We ran GGA-PBEsol on vacancy-compensated Ga-doped Pca2₁ ZrO2, Ga on 6.25% of cation sites and vacancies on 1.56% of O sites ((111) film at +2% biaxial strain, one quasi-random Zr30Ga2O63 cell, single domain, axis 1 the long one and 3 along the polarization as counted from fluorite) (remark: not checked against measurements) and found that its piezoelectric stress coefficient e33 is -1.48 C/m², its piezoelectric stress coefficient e31 is -2.34 C/m², its piezoelectric stress coefficient e32 is -2.67 C/m², its piezoelectric stress coefficient e15 is -0.30 C/m² and its piezoelectric stress coefficient e24 is 1.08 C/m².